[r2SCAN meta-GGA] wurtzite Al0.83Sc0.17N with compensating vacancies on 4.17% of the cation sites and compensating vacancies on 4.17% of the N sites, stress-free, one quasi-random Al38Sc8N46 cell, lowest unconstrained path found for polarization reversal in 48 formula units (remark: not checked against measurements): switching barrier = 47.2 meV per formula unit
[HSE06 on r²SCAN+rVV10 geometries] polar orthorhombic ZrO₂ (space group 29) with cation-site Gd at 6.25% and compensating O vacancies on 1.56% of the O sublattice, uniform switching with polar-spacer interchange, (001) film, ε_biax = -3%, one quasirandom Zr₃₀Gd₂O₆₃ cell (remark: not checked against measurements): switching barrier = 25.5 meV per formula unit
[r2SCAN meta-GGA] wurtzite Al₀.₇₅Sc₀.₂₅N with 4.17% Zn on the cation sublattice and 4.17% O on the anion sublattice, stress-free, single Al₃₄Sc₁₂Zn₂N₄₆O₂ special quasirandom structure, lowest-barrier path found without constraints for polarization reversal in 48 formula units (remark: not checked against measurements): switching barrier = 74.4 meV per formula unit
[DFT-LDA] wurtzite-structure AlN with 16.7% of its cation sites occupied by Y, (0001) film with εxx = εyy = 0% in the film plane, one Al₄₀Y₈N₄₈ SQS supercell, all dipoles reversed together via the layered hexagonal structure (remark: not checked against measurements): switching barrier = 364.3 meV per formula unit, energy of the reversed state relative to the start, with the dopants left in place = 4.8 meV per formula unit
[HSE06 on r²SCAN+rVV10 geometries] polar orthorhombic (Pca21) ZrO2 with Ce on 18.8% of the cation sites, stress-free, one quasi-random Zr26Ce6O64 cell, uniform polarization reversal with oxygen crossing the cation planes, through Pbcm (remark: not checked against measurements): switching barrier = 153.0 meV per formula unit
[DFT-LDA] polar orthorhombic ZrO₂ (space group 29) with cation-site Sr at 3.12% and compensating O vacancies on 1.56% of the O sublattice, uniform switching through the tetragonal structure, (111) film, ε_biax = 0%, one quasirandom Zr₃₁SrO₆₃ cell (remark: not checked against measurements): switching barrier = 35.0 meV per formula unit, energy of the reversed state relative to the start, with the dopants left in place = 24.0 meV per formula unit, spontaneous polarization (half the charge switched along c) = 50.6 μC/cm²
[HSE06 on r²SCAN+rVV10 geometries] V- and N-doped o-Hf₀.₅Zr₀.₅O₂ (Pca2₁), V on 6.25% of cation sites and N on 3.12% of anion sites, mechanically free, single SQS configuration Hf₁₅Zr₁₅V₂O₆₂N₂, uniform polarization flip, spacer layers turn polar and polar layers turn into spacers (remark: not checked against measurements; may be too low, as this method's own top may lie elsewhere; another path to the same state is lower): switching barrier = 31.4 meV per formula unit
[r²SCAN+rVV10] GaN (wurtzite), Zn content 12.5% and Zr content 12.5% of cation sites, zero external stress, single Ga₃₆Zn₆Zr₆N₄₈ SQS cell, concerted ferroelectric switching via layered hexagonal geometry (remark: not checked against measurements): switching barrier = 310.9 meV per formula unit, energy of the reversed state relative to the start, with the dopants left in place = -4.1 meV per formula unit, spontaneous polarization (half the charge switched along c) = 123.4 μC/cm²
[HSE06 on r²SCAN+rVV10 geometries] Y- and F-doped o-HfO₂ (Pca2₁), Y on 12.5% of cation sites and F on 6.25% of anion sites, fully relaxed, one Hf₂₈Y₄O₆₀F₄ SQS, uniform switching through the tetragonal P4_2/nmc structure (remark: not checked against measurements): switching barrier = 79.9 meV per formula unit
[r²SCAN+rVV10] layer-ordered wurtzite AlN with Sc on 16.7% of cation sites, filling one basal plane after the next adjacent one, unstressed, Al₄₀Sc₈N₄₈ simulation cell, collective (uniform) polarization switching through a layered hexagonal intermediate structure (remark: not checked against measurements): switching barrier = 159.3 meV per formula unit, energy of the reversed state relative to the start, with the dopants left in place = -0.1 meV per formula unit
[r2SCAN meta-GGA] polar o-Hf₀.₅Zr₀.₅O₂ with 6.25% of the cations replaced by Ge, uniform switching with polar-spacer interchange, (001) film, ε_biax = +1%, one quasirandom Hf₁₅Zr₁₅Ge₂O₆₄ cell (remark: not checked against measurements): switching barrier = 3.6 meV per formula unit, energy of the reversed state relative to the start, with the dopants left in place = -0.4 meV per formula unit, spontaneous polarization (half the charge switched along c) = 36.5 μC/cm²
[r2SCAN meta-GGA] wurtzite AlN with Mg on 25% of the cation sites and Si on 25% of the cation sites, stress-free, one quasi-random Al24Mg12Si12N48 cell, uniform polarization reversal through the layered hexagonal structure (remark: not checked against measurements): switching barrier = 278.8 meV per formula unit, energy of the reversed state relative to the start, with the dopants left in place = 18.3 meV per formula unit, spontaneous polarization (half the charge switched along c) = 133.1 μC/cm²